Within PBEsol ΔSCF on r²SCAN+rVV10 geometries, a surface In atom (bonded to 4 O, and to Cl of the adsorbate; 1.4 Å below the adsorbate-free surface's top heavy atom) beside intact adsorbed Si2Cl6 on amorphous InGaZnO4 with 6.9 OH per nm² (coverage 0.86 per nm²) (remark: its lab check passed, but had no case like this; one small patch, and a learned potential made the glass; the surface is metastable, as it has a lower form; its calibration, in a metal, may not carry over; at best metastable, as a reacted form is lower; a bond of the surface opens) is found to have a core-level In 3d5/2 binding energy (from the vacuum level of the adsorbate-free surface, calibrated to one measured line) of 449.86 eV.